Computed values

In the lab, SiC (cubic, F-43m) at ambient pressure shows a smallest direct gap of 6.0 eV (300 K). 14H-SiC (P3m1) (at 5 GPa) was studied in PBE0@PBE, where its calculated minimum vertical band gap equals 4.629 eV.
TiSnS4 (#164) (under biaxial strain of +2.4% in the (0001) plane) was studied in HSE (remark: doubtful: the step to a band edge, which was taken from another method's bands, may not hold here), where its calculated VBM–CBM gap equals 1.02 eV.
MnS (#36) was studied in HSE, where its calculated VBM–CBM gap equals 3.50 eV.
SiPN3 (#38) was studied in GGA-PBE (remark: doubtful), where its heat of formation equals -0.57 eV per atom.
Measurements on LiGaO2 (Pna21) find a band gap of 5.2 eV. Within rev-vdW-DF2, LiGaO2 (#99) is found to have a calculated VBM–CBM gap of 0.00 eV.
AlF3 (Pm-3m) (-3% biaxial strain in the (001) plane, other dimensions held) was studied in GGA-PBEsol, where its E_strained − E_unstrained equals 27.72 meV per atom and its mean in-plane stress σ_∥ (positive = tensile) equals -12.58 GPa.
VCo2 (P-3m1) was studied in LAK (remark: doubtful: it includes the strain energy of another functional's geometry), where its heat of formation equals 0.19 eV per atom.
Within GGA-PBEsol, ordered W0.75Mo0.25O3 (#75) (under biaxial strain of +2% in the (001) plane) is found to have a calculated VBM–CBM gap of 0.15 eV.